Simulation summary

Formula, Symmetry, Case, Functional, Remark, Result
gas-phase ion-pair formation e⁻ + GaH3(py) → GaH2(py)⁺ + H⁻ + e⁻, -, py: pyridine, ωB97M-V//ωB97X-D3(BJ), not checked against measurements, thermochemical threshold energy at 0 K 7.77 eV
Si0.5Ge0.5(100) 2×1 with a single Cl bonded to each dimer atom, -, "etch step (*Ge)(*GeCl)(*Si)SiCl → the surface without it + SiCl2(g) (SiCl2 leaving, with its neighbour's Cl), periodic surface cell, 1.22 nm² in area", r²SCAN+rVV10, not checked against measurements; one random arrangement of the alloy, "reaction energy (to the separated products, at the best site found) 4.48 eV"
wurtzite-type AlN with gadolinium substituted on 33.3% of the cation sites, -, "(0001) film, -3% biaxial strain, one Al32Gd16N48 SQS", GGA-PBEsol, not checked against measurements, longitudinal sound speed along c at open circuit 7.04 km/s
O2 adsorbed on germanium (100)-(2×1) terminated with one Cl per dimer atom, -, "coverage 0.78 per nm², reacted: 2 of its O on 1 Ge, inserted into a surface bond, and in the surface 1 Ge-Ge bond opened", ωB97M-V//r²SCAN+rVV10, not checked against measurements; other products may be lower, reactive adsorption energy from the gas (negative if exothermic) -1.42 eV
cubic yttrium sesquioxide, #206, "substitutional Mn impurity at the Y site, most stable geometry for each charge state", DD-r²SCAN, the supercell may bias an open shell's anisotropy; not checked against measurements, "slope of the formation energy with tensile biaxial strain in the (001) plane (charge -1, Fermi level at the valence band top) 28 meV/%; slope of the formation energy with tensile strain under uniaxial stress along [110] (charge -1, Fermi level at the valence band top, minimum over orientations) -2 meV/%; slope of the formation energy with tensile strain under uniaxial stress along [110] (charge -1, Fermi level at the valence band top, maximum over orientations) 24 meV/%"
Zr(SiCl3)Cl3 → Zr(SiCl3)Cl2 + Cl (gas phase), -, -, B2GP-PLYP-D3(BJ)//ωB97X-D3(BJ), not checked against measurements, bond dissociation energy at 0 K 4.61 eV
non-crystalline InGaZnO4 formed by cooling at 3 kelvin per picosecond, -, "O atom (bonded to 2 Ga and 1 Zn; 3.17 Å from the defect) at an O vacancy (charge 0; the missing O was bonded to 1 In, 1 Ga and 2 Zn; nearest metals Ga at 1.7 Å, Zn at 1.7 Å, In at 2.6 Å, Zn at 2.8 Å and Ga at 3.7 Å)", r²SCAN, not checked against measurements; a learned potential made the glass; with the core hole its sign may differ, initial-state O 1s binding-energy shift (relative to its element's mean in the defect-free film) 0.05 eV; initial-state O 1s binding-energy shift (relative to the same atom without the defect) -0.09 eV
"hydroxylated monoclinic ZrO2(-111), with 4.5 bridging OH per nm², carrying the product of O-H* + Ru(tmm)(CO)3 → O-Ru(CO)3(tmm·H)*", -, "reaction Ru(CO)3(tmm·H)* + H2 → RuH(CO)3* + tmm·H2, 1.33 nm² cell, gas at 10 Pa", transition-state theory on r²SCAN+rVV10, not checked against measurements; with estimated vibrations, log10 of the prefactor of the reaction from the adsorbed state in s⁻¹ (250 °C) 11.3; log10 of the rate constant of the reaction from the adsorbed state in s⁻¹ (250 °C) 0.2
"bare Mo(110) following hydrogen adsorption, 1.2 × 10¹⁴ cm⁻² H added", -, "removal of one surface atom as Mo(g), periodic surface cell, 0.84 nm² in area", r²SCAN+rVV10, not checked against measurements; an upper bound, "removal energy (at the easiest site found, with any ligands taken from the surface) 7.51 eV"
"freestanding Hf0.5Zr0.5O2 membrane with (011) faces and 8 cation layers, derived from the monoclinic P21/c polymorph", -, "Hf and Zr occupying alternate planes, 1×2 surface unit cell, adsorbate-free", r²SCAN+rVV10, not checked against measurements, "spacing between cation layers 1 and 2 (counted from the surface, mean of both faces) 1.269 Å; spacing between cation layers 2 and 3 (counted from the surface, mean of both faces) 2.273 Å; spacing between cation layers 3 and 4 (counted from the surface, mean of both faces) 1.484 Å; spacing between cation layers 4 and 5 (counted from the surface, mean of both faces) 2.180 Å"
gaseous VBr2⁻, -, "quintet, anion of: vanadium dibromide", ωB97X-D3(BJ), -, zero-point energy 0.035 eV
polar orthorhombic (Pca21) Hf0.5Zr0.5O2 with Be on 3.12% of the cation sites and compensating vacancies on 1.56% of the O sites, -, "(001) film at +2% biaxial strain, one quasi-random Zr16Hf15BeO63 cell, single domain, axis 1 the long one and 3 along the polarization as counted from fluorite", LDA, not checked against measurements, piezoelectric constant e33 -1.95 C/m²; piezoelectric constant e31 -1.92 C/m²; piezoelectric constant e32 -1.59 C/m²; piezoelectric constant e15 -0.35 C/m²; piezoelectric constant e24 0.59 C/m²
iron interstitial embedded in the layer of an unsupported 2H-WSe2 monolayer, -, -, r²SCAN+rVV10+SOC, the same atoms are lower as another defect; such values missed their lab check, transition level above valence band (0/-1) 1.09 eV; transition level below conduction band (0/-1) 0.32 eV; transition level relative to the vacuum level (0/-1) -4.00 eV
amorphous HfO2 with 6.7 OH per nm², -, "tetrakis(dimethylamido)hafnium adsorbed on a full inhibitor layer of hexanethiol (bound by HexSH + OH* → C6H13S* + H2O; 4.2 per nm²), less one molecule per cell,, 1.19 nm² cell", rev-vdW-DF2//r²SCAN+rVV10, not checked against measurements; one patch of a glass that a learned potential made; the reference layer relaxed to a lower form, molecular adsorption energy (negative if bound) -0.69 eV
hydrogen-passivated Si(100)-2×1 surface with a single H on every dimer atom, -, "Mo atom (in C10H24MoN3; bonded to 3 N, and to Si of the surface) of the adsorbed product of the step Si-H* + Mo(NtBu)2(NMe2)2 → Si-Mo(NtBu)2(NMe2)* + HNMe2, adsorbate coverage of 0.85 per nm²", HSE06 ΔSCF on r²SCAN+rVV10 geometries, "its lab check passed, but had no case like this; its calibration, in a metal, may not carry over; the product may have lower forms; less sure for a transition metal in a compound", "core-level Mo 3d5/2 binding energy (from the vacuum level of the adsorbate-free surface, calibrated to one measured line) 234.98 eV"
rock-salt AlN doped with 8.33 at.% In (cation basis), -, "cell and ions relaxed to zero stress, single Al44In4N48 SQS cell", HSE06 on r²SCAN+rVV10 geometries, not checked against measurements, highest filled level relative to the wurtzite phase's (aligned at the anions) 0.69 eV; lowest empty level relative to the wurtzite phase's (aligned at the anions) 1.36 eV
amorphous In-Zn oxide (In:Zn = 5:1), -, "Zn atom (bonded to 4 O; 3.74 Å from the defect) at interstitial H (charge -1; as a hydroxyl; nearest metals In at 2.4 Å, In at 2.7 Å, In at 2.7 Å, In at 2.7 Å and In at 2.8 Å)", LAK on r²SCAN geometries, "such values missed their lab check; a learned potential made the glass; it may ionize in a larger cell; metals trap two of the electrons, and in HSE06 such forms are almost never as stable as charge +1", quadrupole coupling C_Q of ⁶⁷Zn -25.3 MHz
amorphous Al2O3 surface with an OH density of 7.2 nm⁻², -, "reaction O-H* + Hf(NEtMe)4 → O-Hf(NEtMe)3* + HNEtMe (Hf(NEtMe)4 = tetrakis(ethylmethylamido)hafnium), 2.22 nm² of surface per supercell", rev-vdW-DF2//r²SCAN+rVV10, not checked against measurements; one patch of a glass that a learned potential made; the slab has a lower form, reaction energy (from the separated reactants to the adsorbed products) -1.71 eV; reaction energy (from the separated reactants to the separated products) -1.66 eV; desorption energy of the gaseous product 0.05 eV
wurtzite AlN with Mg on 8.33% of the cation sites and Ta on 4.17% of the cation sites, -, "stress-free, one quasi-random Al42Mg4Ta2N48 cell", r²SCAN+rVV10, -, effective coordination number of Al 4.0; mean bond length of Al 1.892 Å; effective coordination number of Mg 4.0; mean bond length of Mg 2.038 Å; effective coordination number of Ta 3.9; mean bond length of Ta 1.936 Å
neutral Sr atom interacting with a neutral Hg atom in vacuum, -, "lowest-lying state found, measured from the free-atom dissociation limit", scalar-relativistic ωB97M-V, not checked against measurements, interaction energy (0.8 Å apart) 685.6 eV; interaction energy (0.9 Å apart) 421.5 eV; interaction energy (1 Å apart) 264.8 eV; interaction energy (1.1 Å apart) 170.6 eV; interaction energy (1.2 Å apart) 112.6 eV; interaction energy (1.3 Å apart) 75.75 eV
Rh(Me-amd)(CO)2 adsorbed on Rh(111) precovered with 23.5 B per nm², -, "1.57 nm² cell, Me-amd: N,N'-dimethylacetamidinate", rev-vdW-DF2, the surface itself rearranges; an adsorbed state may be short-lived; the layer has a lower arrangement that the search missed; the search may have missed a lower arrangement of the layer, shortest bond from adsorbate Rh to surface B 1.95 Å; shortest bond from adsorbate N to surface B 1.47 Å; shortest bond from adsorbate C to surface B 1.60 Å; shortest bond from adsorbate C to surface Rh 2.12 Å; shortest bond from adsorbate O to surface B 1.41 Å; Rh-N bond length within the adsorbate 2.19 Å
wurtzite Al0.75Sc0.25N with Be on 8.33% of the cation sites and O on 8.33% of the anion sites, -, "stress-free, one quasi-random Al32Sc12Be4N44O4 cell", HSE, -, longitudinal sound speed along c at open circuit 9.27 km/s
SiF(OH)⁻ + O dissociation channel of isolated SiOF(OH)⁻, -, -, ωB97M-V//ωB97X-D3(BJ), not checked against measurements, dissociation energy at 0 K 6.48 eV
zinc-blende aluminum phosphide, "F-43m, no. 216", "Na-for-Al substitution (Na_Al), charge state -2, free-carrier scattering neglected, defect concentration 1 × 10²⁰ cm⁻³, T = 300 K, RTA", HSE06 (partly with r²SCAN force constants) + T-matrix and Boltzmann transport, the same calculation in r2SCAN missed its lab check on dopants that give free carriers; the defect's scattering is probably a little low, phonon frequency (below which 50% of the heat is carried) 2.3 THz; phonon mean free path (below which 50% of the heat is carried) 140 nm